Simulation summary

With r2SCAN, we obtain for Pu2Pd2In (space group P4/mbm, #127) (remark: not the ground state; doubtful: it includes the strain energy of another functional's geometry) an enthalpy of formation of -0.69 eV atom⁻¹. Calculations on an In dopant on a Ga site (InGa) in Sr2RuGa6 (space group P-3, #147) (1 of 18 replaced) with HSE06 yield a substitution energy E_sub of 0.27 eV. With PBEsol, we obtain for a neutral vacant Rh site (VRh) (5-fold site) in SrRh6Ge3Si (space group P-6m2, #187) (33-atom host supercell) a density of electronic states g(E) within roughly 0.4 eV on either side of the Fermi level of 0.397 states/eV per atom. With BLYP, we obtain for SrNi2Mg3 (space group P6/mmm, #191) a calculated energy band gap of 0.00 eV. Calculations on SiS2 (space group P21/c) with HSEsol yield a calculated energy band gap of 3.98 eV. With PBEsol, we obtain for a neutral vacant N site (VN) (site 4 of 6) in Ga3AlN3As (space group Pm, #6) (32-atom simulation cell, with respect to the elemental phases) (remark: doubtful) an energy of formation of 2.17 eV. Calculations on a W dopant on a vanadium site (W_{V}) in TaNb2VN4 (space group P-6m2, #187) (1 of 4 replaced) with LDA (remark: doubtful: it includes the strain energy of another functional's geometry) yield a substitution energy E_sub of 1.13 eV. Calculations on a Mn dopant on a vanadium site (Mn_{V}) (8-fold site) in V5CAs3 (space group P6_3/mcm, #193) (1 of 20 replaced) with r2SCAN+rVV10 yield a density of electronic states g(E) within roughly 0.4 eV on either side of the Fermi level of 0.703 states/eV per atom, a spin polarization around the Fermi energy of 16.32 %, a total magnetization of the cell of 9.59 Bohr magnetons and a largest single-site spin moment (m_max) of 3.302 Bohr magnetons. With r2SCAN+rVV10, we obtain for Hf3NbN4 (space group R-3m) a V/N of 11.3 Å3/atom. Calculations on a (001)-oriented surface of RbCuTe3 (space group C2/c, #15) (15.4 Å thick layer) with r2SCAN+SOC yield a surface energy per unit area of 0.24 J/m². With r2SCAN, we obtain for Li substituting for Zn in CaAu2AgZn2 (space group P-3m1) (1 in 12) a density of electronic states g(E) within roughly 0.4 eV on either side of the Fermi level of 0.353 states/eV per atom. With HSE06, we obtain for HfGaS (space group P4/nmm, #129) a density of electronic states g(E) within roughly 0.4 eV on either side of the Fermi level of 0.264 states/eV per atom. With PBEsol+SOC, we obtain for the (0001) surface of Pd3Cu (space group P63/mmc) (11.1 Å film) a density of electronic states g(E) within roughly 0.2 eV on either side of the Fermi level of 1.261 states/eV per atom. With MACE-MPA-0 (machine-learned potential), we obtain for Yb2NbAsO8 (space group I-4m2, #119) a V/N of 14.9 Å3/atom. Calculations on a Cd dopant on a Si site (CdSi) in zircon-type ZrSiO4 (1 of 6 replaced) with TM (remark: doubtful: it includes the strain energy of another functional's geometry) yield a substitution energy E_sub of 10.99 eV. Calculations on a (001)-oriented slab of Fe3Pt2 (~9 Å slab cut parallel to {100} of the cubic parent structure, with Mn occupying the outermost Fe sites) with MVS (remark: doubtful) yield an electron work function of 4.18 eV. Calculations on a neutral Ge-on-P antisite defect (GeP) in AuGeP2 (space group I-42d, #122) (32-atom host supercell) with HSE06 yield a density of electronic states g(E) within roughly 0.4 eV on either side of the Fermi level of 0.327 states/eV per atom. With r2SCAN, we obtain for a neutral vacant Ni site (VNi) in Pt3Ni (space group P-6m2, #187) (36-atom host supercell) (remark: doubtful: the run may have ended in a false, metastable or unconverged electronic or spin state) a density of electronic states g(E) within roughly 0.4 eV on either side of the Fermi level of 1.109 states/eV per atom, a spin polarization around the Fermi energy of -36.51 %, a total magnetization of the cell of 15.89 Bohr magnetons and a largest single-site spin moment (m_max) of 1.136 Bohr magnetons. With PBEsol, we obtain for a Ga dopant on a Pt site (GaPt) (next to 2 Co, 4 Fe, 2 Ni and 4 Pt) in Fe4Co2Pt5Ni5 (space group Amm2, #38) (1 of 10 replaced) a density of electronic states g(E) within roughly 0.4 eV on either side of the Fermi level of 0.877 states/eV per atom, a spin polarization around the Fermi energy of -52.65 %, a total magnetization of the cell of 39.34 Bohr magnetons and a largest single-site spin moment (m_max) of 2.977 Bohr magnetons. With PBEsol, we obtain for Ti3VCN3 (space group R3m, #160) a calculated energy band gap of 0.00 eV. With r2SCAN+D4, we obtain for a (010)-oriented surface of Ga3N2P (space group Cmc2_1, #36) (8.8 Å thick layer) a surface energy per unit area of 1.42 J/m². With r2SCAN, we obtain for a Bi dopant on a Sb site (BiSb) in InAlPSb (space group P3m1, #156) (25% Bi substitution) a density of electronic states g(E) within roughly 0.4 eV on either side of the Fermi level of 0.086 states/eV per atom. With HSE06, we obtain for Rb4Al3InGa2 (space group Imm2, #44) a calculated energy band gap of 0.49 eV. With r2SCAN, we obtain for Ti6W3Co2Ni (space group Cmmm, #65) a mean distance to the closest neighbouring atom of 2.626 Å, a lattice parameter along the a axis of 4.354 Å, a b-axis length of 13.05 Å, a c of 6.132 Å, a mean nearest-neighbour (NN) distance of cobalt for a coordination number of 8 of 2.624 Å and a mean nearest-neighbour (NN) distance of nickel for a coordination number of 8 of 2.636 Å.